At the r²SCAN level, MgSb2O (space group Pmna) shows a density of 5.77 g/cm³, an energy above competing phases of 154 meV/atom, a cohesive energy of 3.74 eV/atom and a states at Fermi level of 0.07 per eV per atom.
At the r²SCAN+rVV10 level, Sm12Ni27Sb20 (space group Pmm2) shows a density of 8.92 g/cm³, an energy above competing phases of -3 meV/atom and a states at Fermi level of 0.50 per eV per atom.
At the r²SCAN level, a ScInGa2S6(10-10) slab (space group P3_1) shows a surface energy of 0.50 J/m².
According to strained cells' stresses (r²SCAN+rVV10), BaCu2SiTe4 (space group P3_121) (temperature: 600, bands: hse06, carriers: electrons, doping: 19) has a longitudinal modulus, as AMSET was given it of 72 GPa.
At the r²SCAN+D4 level, Zr3Te4Se2 (space group C2/m) shows a transmittance of daylight through a film 10 nm thick of 50 %, a width of the hyperbolic range of photon energy of 0.00 eV, a chroma C* of 20, a lightness L* of 68, a redness a* of 4 and a yellowness b* of 19.
According to r²SCAN, CdIn2SiN4 (space group Pmn2_1) has a density of 6.48 g/cm³, an energy above competing phases of 16 meV/atom and a cohesive energy of 4.12 eV/atom.
According to HSEsol, zinc-blende Ge0.5Si0.5 has a formation energy of 0.01 eV per atom.
At the r²SCAN level, Cu2CdSiTeSe3 (space group Cm) shows a bulk modulus of 63 GPa.
According to r²SCAN, HfNb4Cu2 (space group I4mm) has a net magnetic moment of 0.00 μB per atom.
At the r²SCAN+U level, Ba2SmMoO6 (space group C2/m) (remark: 4f moments left out) shows a net magnetic moment of 0.00 μB per atom.
According to r²SCAN, an Al3BS6(11-2) slab (space group P2_1/c) has a surface energy of 0.42 J/m².
At the r²SCAN level, Zr9N8 (space group I4/mmm) shows a formation energy of -1.84 eV per atom.
At the HSE level, ZnMnSe2 (space group P-4m2) shows a calculated least direct gap of 2.74 eV, a calculated band gap with spin-orbit coupling of 2.66 eV, a density of 4.72 g/cm³ and an energy above competing phases of 9 meV/atom. Measurements on Zn0.5Mn0.5Se (alloy, wurtzite, P63mc) find a density of 4.7869 g/cm³ (X-ray density, X-ray diffraction).
At the r²SCAN+U level, TiV2O7 (space group C2) shows a static dielectric constant of 24.7.
According to Boltzmann equation in PET-OMat, on a structure that the potential relaxed and DFT didn't, HfO2 (space group Pbcn) (temperature: 300) has a mean lattice thermal conductivity at 300 K by the Boltzmann equation in a learned potential of 12.03 W/(m K), a lattice thermal conductivity in its best direction at 300 K by the Boltzmann equation in a learned potential of 14.35 W/(m K), a lattice thermal conductivity in its worst direction at 300 K by the Boltzmann equation in a learned potential of 8.57 W/(m K), a ratio of the best direction's lattice thermal conductivity to the worst's at 300 K by the Boltzmann equation in a learned potential of 1.67, a mean lattice thermal conductivity with one isotope of each element at 300 K by the Boltzmann equation in a learned potential of 12.08 W/(m K) and a mean width of the phonons, as a share of their frequency, at 300 K by the Boltzmann equation in a learned potential of 1.54 %. Experimentally, HfO2 (phase not stated) has a thermal conductivity of 1.67 W/(m K) (311 K).
At the r²SCAN level, a LiYB4(021) slab (space group Cmmm) shows a work function of 2.49 eV.